Calculated properties

compound, symmetry, method, remark, energy relative to the composition-weighted average of Ba2ZnSeO6 and Sr2ZnSeO6 in their Fm-3m forms [meV per atom]
cubic BaSrZnSeO6, "F-43m, No. 216", MACE-MPA-0 (machine-learned potential), doubtful: the cell and its end members may not have kept one structure, 9.037